compound & symmetry & functional & result \\
\hline
Lu2Os2O7 & Fd-3m & MACE-MPA-0 (machine-learned potential) & B$_0$ 180 GPa \\
Cr5 Si1 & Cmmm, no. 65 & SevenNet-l3i5 (machine-learned potential) & Hill shear modulus 54.75 GPa; isotropic Young's modulus in the Voigt–Reuss–Hill (VRH) scheme 150.5 GPa; Hill-averaged Poisson ratio 0.374; isotropic aggregate V$_P$ 6.318 km s⁻¹; transverse acoustic velocity v$_T$ in polycrystalline form 2.834 km s⁻¹; Debye temperature from elastic wave velocities 419.3 K \\